Computed values

formula & system & method & remark & core-level In 3d5/2 binding-energy shift (relative to the substrate's own line) [eV] \\
\hline
fluorinated bixbyite In2O3(111), with 3.4 bridging F per nm² & surface In atom (bonded to 5 O, and to O of the adsorbate; 1.5 Å below the adsorbate-free surface's top heavy atom; one of 2 alike) beside reacted HCOOH (split into CHO2 (on In) and H (on O)), coverage 0.56 per nm² & HSE06 ΔSCF on r2SCAN+rVV10 geometries & its lab check passed, but had no case like this; other products may be lower & 0.38 \\